Within ωB97M-V/SMD//B3LYP-D4 with 12 explicit outer waters plus a DLPNO-CCSD(T) correction found without them, the reaction [Sn(C2O4)(OH)2(H2O)2] + C2H2O4 ⇌ [Sn(C2O4)2(H2O)2] + 2 H2O in aqueous solution (ligand, in any protonation state: oxalate) (remark: not checked against measurements, and ωB97M-V/SMD's mean absolute error on binding constants is 2.5 log units) is found to have a common logarithm of the reaction equilibrium constant at 25 °C of 5.1.
Within DLPNO-CCSD(T)/CBS//B3LYP-D4 plus ωB97M-V/SMD solvation, H2O2-mediated oxidation of the silicon model compound Si(SiH3)3–H at the Si–H bond in aqueous solution (no supplementary explicit waters, 1 mol·L⁻¹ etchant, one-step oxidation pathway) (remark: this method missed its lab check) is found to have a ΔG(separated reactants → reactant complex) at 25 °C of 25.7 kJ/mol and a relative Gibbs energy of the post-reaction complex (25 °C, separated reactants as zero) of -395.2 kJ/mol.
The sulfur-vacancy pair (S_O–V_Si) in quartz (silicon dioxide) (P3221) (charge-state-specific ground-state geometry) was studied in HSE06 (remark: depends on the cell's size; energies and stresses disagree on it; not checked against measurements), where its Ω_rel for q = -2 with EF at the valence-band maximum equals -6.2 Å3 and its charge-state -2 relaxation volume, Fermi level pinned to the conduction band edge equals -39.8 Å3.
the initial complex formed between WO(OH)Cl3 and H2O in the gas phase before protolytic cleavage to WO(OH)2Cl2 and HCl (multiplicity = 1) was studied in ωB97X-D3(BJ), where its entropy relative to the separated reactants at 298 K and 1 bar equals -149.6 J/(mol K) and its overall charge on the first reactant's atoms by Hirshfeld (stockholder) partitioning equals -0.17 e.
A P atom (in Cl2P; bonded to 2 Cl, and to O of the surface) of reacted PCl3 (split into Cl2P (on Hf and O) and Cl (on Hf)) on bare monoclinic HfO2(-111) (coverage 0.76 per nm²) was studied in PBEsol ΔSCF on r2SCAN+rVV10 geometries (remark: its lab check passed, but had no case like this; other products may be lower), where its P 2p3/2 core-level binding energy (CLBE, from the surface's pre-adsorption vacuum level, aligned to one measured peak) equals 138.37 eV.
Within PBEsol, Rh2Si (Pnma) (Co2Si-type, b < a < c, (010)[100] shear, all other stress components relaxed) is found to have a Cauchy shear stress at 1.4% shear strain of 1.96 GPa, a Cauchy shear stress at 3.5% shear strain of 4.82 GPa, a Cauchy shear stress at 7% shear strain of 9.11 GPa, a Cauchy shear stress at 10.5% shear strain of 12.4 GPa, a Cauchy shear stress at 12.2% shear strain of 13.3 GPa and a Cauchy shear stress at 13.4% shear strain of 13.5 GPa.
The etch step Br2(g) → 2 Br (near the surface, with no covalent bond to it), with none of the surface's bonds parted (the first reaction of Br2 near the Si-Si back bond of (*Si)3SiCl) on Si(111) with one Cl on each top Si atom (1.15 nm^2 surface supercell) was studied in r2SCAN+rVV10, where its zero-point energy correction to the pre-reaction adsorption energy equals 0.01 eV.
Within DD-RSH-CAM, a substitutional scandium impurity at the zinc site (Sc_Zn) in ordered ZnSe0.25S0.75 (P-43m) (atomically ordered alloy) (remark: a lower state may be missing; a charge may not be stable; this method missed its lab check on levels) is found to have a ZPL position for hole capture by a center of charge 0 of 3.39 eV, a lattice reorganization energy λ (h⁺ capture, initial q = 0) of 0.35 eV, a mean phonon energy ħω for hole capture at q = 0 of 35 meV, a Huang–Rhys factor (lower bound) for hole capture in the 0 charge state of 10.1, a classical barrier for nonradiative hole capture in charge state 0 of 6.51 eV and a luminescence peak if a centre of charge 0 captures a hole radiatively of 3.04 eV.
V migration by the vacancy mechanism in NiAl (Pm-3m) (on Al's site, paired with a vacancy of Al) was studied in PBEsol on r2SCAN geometries, where its μ(V) at the transition state equals 0.78 Bohr magnetons.
A Si atom (bonded to H and N, and to 3 Ru of the surface) of intact adsorbed SiH3(NEt2) on Ru(0001), with a full layer of H in fcc hollows (coverage 0.99 per nm²) was studied in r2SCAN ΔSCF on r2SCAN+rVV10 geometries (remark: its lab check passed, but had no case like this), where its EB(Si 2p3/2) (EF = 0, calibrated to one experimental line) equals 100.38 eV.
An O atom (neighbours Ga at 1.86 Å (which has 4 O), Zn at 2.00 Å (4 O), In at 2.19 Å (5 O), In at 2.57 Å (4 O); 2.23 Å from the defect) at an O vacancy (charge 0; the missing O was bonded to 2 In and 1 Ga; nearest metals In at 1.5 Å, In at 2.0 Å, Ga at 2.1 Å, Ga at 3.2 Å and Zn at 3.4 Å) in a-In–Ga–Zn–O with cation ratio In:Ga:Zn = 2:1:2 (broadened by 1 eV, energy scale aligned to the experimental peak of ZnO) was studied in r2SCAN with a full core hole (remark: such values missed their lab check; a learned potential made the glass), where its O K-edge onset energy (σ = 0.25 Mb) equals 531.82 eV, its spectral centroid Ec of the oxygen K-edge absorption in the range 528 to 548 eV equals 538.46 eV, its location of the 1st of 4 maxima in the O K-edge absorption cross-section equals 533.3 eV, its absorption peak position E_peak at the O K edge (peak 2 of 4) equals 535.9 eV, its O K-edge XANES peak position (peak 3 of 4) equals 541.8 eV and its 4th peak energy in O K-XANES (of 4 peaks) equals 544.6 eV.
the reaction Co(CO)3(NO)* → Co(CO)3* + NO* on Si-terminated CoSi2(111) precovered with 5.4 N per nm² (1.12 nm² cell) was studied in rev-vdW-DF2 (remark: this method missed its lab check on clean surfaces' barriers; the surface itself rearranges; the layer rearranges into a higher form than its reference, and a lower one may exist; the layer has a lower arrangement that the search missed; the barrier may be too high, as the path starts above the reactants' lowest state; the saddle has no imaginary mode on a rigid slab; may include a further rebuilding of the surface; the layer is metastable), where its Ea from the adsorbed reactant equals 0.66 eV.
Within LAK on r2SCAN geometries, an O atom (bonded to 2 In, 1 Ga and 1 Zn; to 1 In, 1 Ga and 1 Zn without the defect; 3.95 Å from the defect) at interstitial H (charge -1; as H on metal; nearest metals Ga at 1.7 Å, Ga at 1.8 Å, Ga at 2.6 Å, Zn at 2.7 Å and In at 3.1 Å) in a-In–Ga–Zn–O with cation ratio In:Ga:Zn = 1:4:1 (remark: such values missed their lab check; a learned potential made the glass; usually not the lowest form at this charge) is found to have a nuclear quadrupole coupling constant C_Q of ¹⁷O of 2.35 MHz.
An ordered monolayer of the phosphonic acid C12H27O3P (R-PO(OH)2 → RPO3H* + ½ H2, R = dodecyl) on bare Cu(110) was studied in r2SCAN+rVV10 on rev-vdW-DF2 geometries (remark: this kind of calculation missed its lab check), where its packing density with the lowest energy per molecule among 3.19, 3.72 and 4.46 equals 4.46 molecules/nm².
A Ga atom (neighbours O at 1.84, 1.88, 1.92 and 1.99 Å; nearest metal Ga at 2.72 Å; 1.82 Å from the defect) at an O vacancy with one H 2.5 Å away (charge 0; as H on metal; the missing O was bonded to 3 Ga; the metals nearest to the vacant site are Ga at 1.8 Å, Ga at 1.8 Å, Ga at 2.5 Å, Ga at 3.1 Å and Ga at 3.4 Å) in amorphous Ga2O3 was studied in r2SCAN (remark: not checked against measurements; a learned potential made the glass; this method's Ga and In couplings were 30 to 70% too small in two measured radicals; the isotropic part lacks core polarization; this form is never the stable one in HSE06), where its ⁶⁹Ga isotropic HFC constant equals 368 MHz, its smallest-magnitude principal component of the ⁶⁹Ga HFC tensor equals 345 MHz, its intermediate-magnitude ⁶⁹Ga A-tensor principal component equals 347 MHz and its ⁶⁹Ga hyperfine principal value (largest in magnitude) equals 413 MHz.
Within rev-vdW-DF2, the reaction Mo(CH3C(CH2)(CH3)N)((CH3)3CN)* → Mo((CH3)3CN)* + CH3C(CH2)(CH3)N* on Si-terminated Mo5Si3(110) is found to have a r(Mo···N) of the scissile bond in the transition structure of 2.86 angstrom, an imaginary frequency of the transition state (magnitude, rigid slab) of 136 cm-1, a q_Bader(ads) at the TS of -1.70 e and an E_ZPE(TS) − E_ZPE(IS) of -0.07 eV.